{"compound": "OH-terminated SiO2(101) (α-cristobalite, single silanols, 4.9 OH nm⁻²)", "system": "etch step (*O)3SiCl + HCl(g) + H2O(g) → (*O)2SiCl2 + *OH + H2O(g) (HCl breaking the Si-O back bond, with H2O as the proton's relay), 1.63 nm² slab model", "method": "RPBE//r2SCAN+rVV10", "remark": "not checked against measurements; a better way to the gas may need less", "desorption energy E_des of the volatile product [eV]": -0.10}
{"compound": "a single Si adatom on Au(100)", "method": "transition-state theory on PBEsol with r2SCAN+rVV10's prefactor", "remark": "the same calculation in r2SCAN+rVV10 missed its lab check on barriers", "per-path rate constant for hopping in the lowest-barrier direction at 25 °C [s⁻¹]": 2.5e-07, "per-path rate constant for hopping in the lowest-barrier direction at 100 °C [s⁻¹]": 0.0019, "per-path rate constant for hopping in the lowest-barrier direction at 250 °C [s⁻¹]": 50, "per-path rate constant for hopping in the lowest-barrier direction at 400 °C [s⁻¹]": 14000}
{"compound": "the reaction MoH2Cp2* → MoH2(cyclo[CCHCHCHCH])(Cp)* + H* on Si-terminated tetragonal MoSi2(112) precovered with 19.4 Mo per nm²", "system": "1.65 nm² cell", "method": "optB88-vdW//rev-vdW-DF2", "remark": "the same calculation in rev-vdW-DF2 missed its lab check on clean surfaces' barriers; an adsorbate's ring lies on the surface, and has nearly left its metal; an adsorbed state may be short-lived", "activation energy from the adsorbed reactant [eV]": 0.57}
{"compound": "zinc-blende InP", "space_group": "F-43m", "system": "O on P's site next to S on P's site, charge +1, spin 1/2, about Cs symmetry, nucleus: P with 4 In at 2.55 to 2.58 Å, 2.58 Å from the atom with the most spin, mean of 2 alike", "method": "DD-PBE0 on HSE06 geometries", "remark": "this charge is never the stable one", "spin density integrated over the atom's Voronoi cell [electrons]": 0.047}
{"compound": "reaction Ru(tmm)(CO)3* → Ru(tmm)(CO)2* + CO* on Al-terminated RuAl(100) precovered with 3.1 CH3CH(CH2)CH3 per nm²", "system": "1.61 nm² cell, tmm: trimethylenemethane", "method": "harmonic transition-state theory on r2SCAN+rVV10//rev-vdW-DF2", "remark": "the same calculation in rev-vdW-DF2 missed its lab check on clean surfaces' barriers; may be too fast, as any rise to the separated fragments isn't counted", "log10 of the forward rate coefficient in s⁻¹ at 200 °C": 8.1, "log10 of the forward rate coefficient in s⁻¹ at 300 °C": 8.7, "log10 of the forward rate coefficient in s⁻¹ at 400 °C": 9.1}
{"compound": "loss of one H atom from adsorbed CH2N to the surface, forming HCN* and H*, on Al-terminated NiAl(100)", "method": "r2SCAN+rVV10//rev-vdW-DF2", "remark": "not checked against measurements", "energy change of the surface reaction, each species adsorbed on its own [eV]": -0.22}
{"compound": "a-InZnO (In:Zn = 1:3)", "system": "Zn atom (bonded to 4 O at 1.88 to 2.02 Å), undefected host, quenched structure no. 5", "method": "LAK on r2SCAN geometries", "remark": "such values missed their lab check; a learned potential made the glass", "⁶⁷Zn NQCC (C_Q) [MHz]": 24.5}
{"compound": "hydroxylated monoclinic HfO2(-111), with 2.3 terminal OH and 2.3 bridging OH per nm²", "system": "band of the antisymmetric Si-C stretch of CH3 bonded to Si (mixed with the rock of CH3 bonded to Si; 2 modes per cell) at the reacting site after the step O-H* + SiMe3(NMe2) → O-SiMe3* + HNMe2, 1.3 nm² cell", "method": "DFT-PBEsol", "remark": "the product may have lower forms", "mean bond distance of the stretching bonds [Å]": 1.869}
{"compound": "non-crystalline Al2O3 carrying 7.2 OH per nm² of surface", "system": "Si atom (in Cl5Si2; bonded to 3 Cl and Si) of the adsorbed product of the step O-H* + Si2Cl6 → O-Si(SiCl3)Cl2* + HCl (SiCl3 = trichlorosilyl), adsorbed at an areal density of 0.90/nm²", "method": "PBEsol ΔSCF on r2SCAN+rVV10 geometries", "remark": "its lab check passed, but had no case like this; one small patch, and a learned potential made the glass; the surface is metastable, as it has a lower form; the product may have lower forms", "Si 2p3/2 binding energy (referenced to the vacuum level of the adsorbate-free surface, calibrated to one measured line) [eV]": 107.78}
{"compound": "non-crystalline In–Ga–Zn oxide with [In]:[Ga]:[Zn] = 10:1:1", "system": "In atom (neighbours O at 2.10, 2.15, 2.19, 2.29, 2.31 and 2.37 Å; nearest metal In at 3.32 Å), undefected host, quenched structure no. 6", "method": "HSE06 ΔSCF on r2SCAN geometries", "remark": "not checked against measurements; a learned potential made the glass", "XPS chemical shift ΔE_b of the In 3d level relative to its mean in the defect-free film [eV]": 0.15}
{"compound": "rutile (TiO2)", "system": "Ag-for-Ti substitution (Ag_Ti), charge -2, spin 1/2, about C2h symmetry, nucleus: Ti with 6 O at 1.81 to 2.03 Å, 2.95 Å from the atom with the most spin, mean of 2 alike", "method": "hybrid DFT (HSE06)", "remark": "hardly checked against measurements for such a metal", "⁴⁷Ti isotropic hyperfine coupling constant [MHz]": 0.69, "dipolar hyperfine constant T for ⁴⁷Ti (A∥ = a_iso + 2T) [MHz]": 0.06}
{"compound": "Al vacancy in the near-interface region of SiO2 on polar-face Al0.25Ga0.75N", "system": "interface 2: N-polar Al0.25Ga0.75N(000-1) against SiO2, site 1.4 Å into Al0.25Ga0.75N with 4 N neighbours", "method": "hybrid DFT (HSE06)", "remark": "one site in one model; the defect moves or rebonds away from this site", "net spin magnetic moment in charge state +4 [Bohr magnetons]": 1, "d_min(N–N) across the vacancy, q = +4 [Å]": 1.27, "peak single-atom spin from Hirshfeld population analysis, on N, in the +4 charge state [Bohr magnetons]": 0.69}
{"compound": "gaseous GaH3(PH3)", "system": "name: trihydrido(phosphine)gallium", "method": "binary-encounter-Bethe (BEB) theory on G0W0 levels//ωB97X-D3(BJ)", "remark": "not checked against measurements", "total electron-impact ionization cross section Q_ion(12 eV) [Å²]": 0.565, "total electron-impact ionization cross section Q_ion(15 eV) [Å²]": 1.77, "total electron-impact ionization cross section Q_ion(20 eV) [Å²]": 4.16, "total electron-impact ionization cross section Q_ion(30 eV) [Å²]": 7.18, "total electron-impact ionization cross section Q_ion(50 eV) [Å²]": 9.27, "total electron-impact ionization cross section Q_ion(70 eV) [Å²]": 9.49}
{"compound": "bulk BAs (F-43m) in which Ge substitutes for 6.25% of the B (N_Ge = 2.3×10²¹ cm⁻³)", "system": "periodic charge-neutral doping, pristine r2SCAN lattice constants, SOC not included", "method": "TASK on r2SCAN geometries", "remark": "not checked against measurements", "free-electron-to-donor ratio n/N_D": 1}
{"compound": "magnesium atom replacing molybdenum in a free-standing 2H-MoSe2 monolayer", "method": "r2SCAN+rVV10", "remark": "such values missed their lab check", "(-/2-) defect level above the top of the valence band [eV]": 1.79, "(-/2-) defect level below the bottom of the conduction band [eV]": -0.22, "ε(-1/-2) − E_vac [eV]": -3.79}
{"compound": "ZrSiO4", "space_group": "I41/amd", "system": "P on Si's site, charge -2, spin 1/2, about C1 symmetry, nucleus: P with 3 O at 1.65 to 1.83 Å and 1 Si at 2.45 Å, part of the defect and with the most spin", "method": "PBEsol on HSE06 geometries", "remark": "this charge is never the stable one", "spin density integrated over the atom's Voronoi cell [electrons]": 0.420}
{"compound": "oxygen interstitial (O_i) in a-In-Ga-Zn-O with In:Ga:Zn = 1:1:2", "system": "charge 0, as a peroxide ion, with O bonded to Zn at 1.97 Å, In at 2.17 Å, and O bonded to Zn at 2.06 Å, Zn at 2.06 Å, Zn at 2.41 Å", "method": "DFT (r2SCAN)", "remark": "a learned potential made the glass", "O–O bond distance [Å]": 1.475, "harmonic wavenumber of the highest localised defect vibration (host immobilised) [1/cm]": 892, "mean QTAIM charge of those O atoms [e]": -0.70}
{"compound": "interstitial oxygen close to the interface between Al2SiO5 and GaN(0001)", "system": "5.4 Å into the GaN from interface 2, the N face, (000-1), of GaN against Al2SiO5, bonded to 4 Ga at charge +2, bonded to 3 Ga at charge -2, Fermi level at the VBM of GaN, against O2 molecules", "method": "DFT (r2SCAN)", "remark": "one site in one model; includes a wider rearrangement of the stack; the defect moves or rebonds away from this site; not checked against measurements", "E_form(q = +2) [eV]": -0.36, "E_form(q = +1) [eV]": 0.61}
{"compound": "InAl3As4", "space_group": "P-43m, cubic", "system": "Be-for-Al substitution (Be_Al), ordered alloy", "method": "HSE06 + a hydrogenic model with r2SCAN's band mass", "remark": "not checked against measurements", "(0/-) defect level above the top of the valence band [eV]": 0.09, "(0/-) defect level below the bottom of the conduction band [eV]": 2.07}
{"compound": "2H-MoS2", "space_group": "P63/mmc, hexagonal", "system": "N-for-S substitution adjacent to a W-for-Mo substitution (N_S–W_Mo), 2H polytype, at the measured lattice, charge -1, Cs symmetry, local vibrational mode: the 3rd highest of 4", "method": "DFT (r2SCAN)", "fraction of the mode's kinetic energy localized on the defect's N atom": 0.93, "fraction of the mode's kinetic energy on a Mo atom 2.03 Å from the defect's N atom (larger fraction of 2 such atoms)": 0.02, "kinetic energy fraction of the mode localized on the smaller contributor of the 2 Mo neighbors at 2.03 Å from the defect N": 0.02, "angle between the c axis and the displacement of the defect N atom [degrees]": 87}
{"compound": "aqueous oxidation of the Si-As bond of SiH2(OH)-AsH2 (a cluster model of arsenic-doped silicon) by ClO⁻", "system": "3 extra explicit waters, c(etchant) = 1 mol/L, oxidation in one step", "method": "ωB97M-V/SMD//B3LYP-D4", "remark": "this method missed its lab check", "electronic energy of the reactant complex relative to the isolated reactants [kJ mol⁻¹]": -40.1, "electronic energy of the transition state relative to the separated reactants (Si-O forms, As-O forms, Si-As breaks and O-Cl breaks) [kJ/mol]": -34.0, "ΔE_elec of the product complex vs. separated reactants [kJ mol⁻¹]": -427.5}
{"compound": "the reaction Ru(PhEt)(chd)* → Ru(cyclo[CH2CHCHCHCHCH])(PhEt)* + H* on Ru(0001) precovered with 7.5 CO per nm²", "system": "1.59 nm² cell, PhEt: ethylbenzene, chd: 1,3-cyclohexadiene", "method": "harmonic transition-state theory on r2SCAN+rVV10//rev-vdW-DF2", "remark": "the same calculation in rev-vdW-DF2 missed its lab check on clean surfaces' barriers; may be too fast, as any rise to the separated fragments isn't counted", "log10 of the forward rate coefficient in s⁻¹ at 200 °C": 5.6, "log10 of the forward rate coefficient in s⁻¹ at 300 °C": 6.9, "log10 of the forward rate coefficient in s⁻¹ at 400 °C": 7.8}
{"compound": "the gas-phase dissociative electron attachment e⁻ + Fe(CO)3(N2) → Fe(CO)2(N2)⁻ + CO", "method": "CCSD(T)//ωB97X-D3(BJ)", "remark": "not checked against measurements; some of this molecule's thresholds have a large triples correction; spin-contaminated", "E_th (thermochemical, 0 K) [eV]": 0.42}
{"compound": "CH3N(CH3)CH2CH_ad → N(CH3)2_ad + CH2CH_ad on NiSi(010) (Ni/Si-term., b < a < c)", "method": "harmonic transition-state theory on optB88-vdW//rev-vdW-DF2", "remark": "the same calculation in rev-vdW-DF2 missed its lab check on barriers", "log10 of the forward rate coefficient in s⁻¹ at 200 °C": 6.2, "log10 of the forward rate coefficient in s⁻¹ at 300 °C": 7.6, "log10 of the forward rate coefficient in s⁻¹ at 400 °C": 8.6, "log10 of the reverse rate constant in s⁻¹ at 300 °C, per site at unit coverages": 2.4}